Simulation summary

r²SCAN+rVV10 run on SnMnO4 (Pnc2) finished: net magnetic moment μ = 0.00 μ_B/atom
DFT-PBE run on SnPdEr (Pnma) (remark: 4f moments left out) finished: net magnetic moment μ = 0.00 μ_B/atom
r²SCAN+rVV10 run on Cs3Sb7 (P21) finished: net magnetic moment μ = 0.00 μ_B/atom
r²SCAN+rVV10 run on CdNa2S2 (Pnma) finished: net magnetic moment μ = 0.00 μ_B/atom
r²SCAN+rVV10 run on Na3P2S6Cl (P1) finished: net magnetic moment μ = 0.00 μ_B/atom
DFT-r2SCAN run on Rh4Y4Si7 (Cm) finished: net magnetic moment μ = 0.00 μ_B/atom
DFT-r2SCAN run on Ir2SrGe2 (P4/nmm) finished: net magnetic moment μ = 0.00 μ_B/atom
DFT-PBE run on Cs4S (Pm-3m) finished: net magnetic moment μ = 0.00 μ_B/atom
r²SCAN+rVV10 run on NbTlSe2 (P-6m2) finished: net magnetic moment μ = 0.00 μ_B/atom
DFT-r2SCAN run on Ni2BaSb2 (C2/m) finished: net magnetic moment μ = 0.00 μ_B/atom
r²SCAN+rVV10 run on La2Eu2C2Cl5 (Immm) (remark: the magnetic order is undecided) finished: net magnetic moment μ = 1.21 μ_B/atom
HSE06+D3 run on Mg2SrBr6 (C2/m) finished: net magnetic moment μ = 0.00 μ_B/atom